Calculated properties

tetragonal BaLa₂BeO₅ [I4/mcm, no. 140]
functional: r2SCAN, of the electrons alone, at long wavelengths
refractive index n: 2.100
n_max − n_min: 0.081